Calculated properties

With DD-RSH-CAM, we obtain for the iron interstitial in CN₄Si₂ (space group Aea2) (remark: a lower state may be missing; less sure for a partly filled d or f shell; the carriers may be the host's own; a charge may not be stable; this method missed its lab check) an ε(3-/-) − Ev of 6.34 eV and an Ec − ε(3-/-) of 1.12 eV.
Calculations on an H atom (of a hydroxyl; nearest O at 0.979 and 1.89 Å; its O has In at 2.19 Å (which has 6 O), In at 2.34 Å (6 O), In at 2.49 Å (6 O)) at interstitial H (charge +1; as a hydroxyl; nearest metals In at 2.5 Å, In at 2.7 Å, In at 2.7 Å, In at 2.8 Å and In at 2.9 Å) in amorphous In-Ga oxide (In:Ga = 2:1) with LAK on r2SCAN geometries (remark: such values missed their lab check, which had only other elements; a learned potential made the glass) yield a quadrupolar coupling C_Q(²H) of 0.250 MHz and a quadrupolar asymmetry parameter ηQ of 0.06.
With PBEsol on rescaled r2SCAN geometries, we obtain for an unsupported nanowire of diameter 1.08 nm with its axis along [21̄1̄0], made of niobium silicide NbSi₂ (space group P6₂22) (30 atoms per repeat, as Nb10Si20) (remark: not checked against measurements; partly reconstructed from the ideal cut) a per-atom excess energy E_exc vs. bulk (0 K) of 0.839 eV atom⁻¹ and an energy relative to bulk, normalised to the nominal surface area (T = 0 K) of 2.50 J m⁻².
With PBE0-D3(BJ) on r2SCAN+rVV10 geometries, we obtain for the reaction In-O + NH3 → In-NH2 + H-O of one molecule with one In-O bond in InGaZnO₄ with an amorphous structure (at one 2.13 Å bond picked as typical, with the attacked In bonded to 5 O, and the leaving O to 1 Ga, 2 Zn and 1 In at angles of 110°, 114° and 116° to the bond) (remark: a learned potential made the glass) a computed HOMO–LUMO gap at Γ of the initial molecule-free cell of 3.42 eV, a computed supercell band gap at Γ with the unreacted molecule nearby of 3.40 eV, a computed Γ-point band gap of the cell at the transition state of 2.67 eV and a computed Eg(Γ) of the product cell of 3.28 eV.
With HISS, we obtain for nitrogen on the oxygen site near the interface of a-HfO₂ on a-InGa₃Zn₂O₈ (0.6 Å into the amorphous InGa3Zn2O8 from interface 1) (remark: one site in one model; the glass itself may hold the carrier; includes a wider rearrangement of the stack; the same calculation in HSE06 missed its lab check) an ε(+3/+2) − E_VBM, a-InGa₃Zn₂O₈ of 2.92 eV, an ε(+2/+1) − E_VBM, a-InGa₃Zn₂O₈ of 3.36 eV and an ε(+1/-1) − E_VBM, a-InGa₃Zn₂O₈ of 3.29 eV.
Calculations on the etch step (*Si)2(*SiH)Si(NH2) + H2O(g) + H2O(g) → (*Si)2Si(NH2)(OH) + *SiH2 + H2O(g) (H2O breaking the Si-Si dimer bond, with a second H2O as the proton's relay) on Si(100)-(2×1), with one NH2 and one H on each dimer, and every NH2 on the same side of the row (1.18 nm² cell) with RPBE//r2SCAN+rVV10 (remark: r2SCAN+rVV10 missed its lab check on barriers; the saddle may be that of another motion) yield an E_act (adsorbed reactants → TS) of 1.96 eV, an ETS (relative to separated reactants) of 1.60 eV and a reverse activation barrier with respect to the adsorbed final state of 1.98 eV.
With HSE06 on r2SCAN geometries, we obtain for an In atom (bonded to 6 O; 3.66 Å from the defect) at an O vacancy holding one H (charge -1; as H on metal; the missing O was bonded to 2 Ga and 1 Zn; nearest metals Ga at 1.5 Å, Ga at 1.5 Å, Zn at 2.1 Å, Zn at 3.5 Å and Zn at 3.6 Å) in amorphous mixed oxide of indium, gallium and zinc in the atomic proportions 1:4:1 (remark: such values missed their lab check, which had only other elements; a learned potential made the glass; metals trap two of the electrons, and in HSE06 such forms are almost never as stable as charge +1) a ¹¹⁵In C_Q of 96 MHz.
With rev-vdW-DF2, we obtain for the band of the Si-O stretch of OH bonded to Mo and Si (one mode per cell) at the reacting site after the step O-MoOCl3* + H → O-MoOCl2* + HCl (earlier: MoOCl4 binds at O-H and loses Cl as HCl) on low-cristobalite SiO₂(101) (single-silanol coverage: 4.9 nm⁻²) (1.6 nm² cell) (remark: such values missed their lab check in r2SCAN+rVV10; the product may have lower forms; less sure, as it couples to atoms that were held) a harmonic frequency ω of 807 1/cm.
With r2SCAN+rVV10, we obtain for the reaction NH3 → NH2* + H* (dissociative adsorption) on bare MgO(100) (1.41 nm² cell) (remark: not checked against measurements) a precursor-state adsorption energy before reaction (negative = bound) of -0.66 eV.
Calculations on a vacancy–silicon defect pair (Va_Ga–Si_Ga) in gallium nitride GaN (net spin 2 μB at charge 0 and 1 μB at charge -1) with DFT-r2SCAN (remark: the spin is unsure; such values missed their lab check) yield a ΔE_rel at q = 0, initial geometry q = -1 of 0.36 eV, a Huang–Rhys factor in charge state 0, starting from the geometry of charge state -1 of 8.3, an effective phonon frequency ħΩ for charge state 0 in the 0/-1 configuration coordinate diagram of 32 meV, a ΔE_rel at q = -1, initial geometry q = 0 of 0.35 eV, a Huang–Rhys factor in charge state -1, starting from the geometry of charge state 0 of 7.3 and an effective phonon frequency ħΩ for charge state -1 in the 0/-1 configuration coordinate diagram of 36 meV.
Calculations on an ordered monolayer of the thiol C7H8S (R-SH → RS* + H*, R = benzyl, H* on a surface anion) on unfunctionalized AlN(101̄0) (2.59 molecules per nm², 2 per cell) with r2SCAN+rVV10 on rev-vdW-DF2 geometries (remark: this kind of calculation missed its lab check; such changes were mostly too negative) yield a work function shift relative to the uncoated surface, from the vacuum potential step in the absence of band bending of -0.89 eV.
Calculations on an O atom (bonded to 2 In and 1 Ga; to 1 In and 2 Ga without the defect; 3.38 Å from the defect) at an O vacancy (charge +2; the missing O was bonded to 2 Ga; nearest metals Ga at 2.7 Å, Ga at 2.7 Å, Ga at 2.9 Å, Ga at 2.9 Å and Ga at 3.4 Å) in amorphous In-Ga mixed oxide with a molar In-to-Ga ratio of 1:5 with LAK on r2SCAN geometries (remark: such values missed their lab check; a learned potential made the glass; includes a lasting rearrangement of the glass; the sign means little, as η is near 1) yield a ¹⁷O C_Q of 3.57 MHz.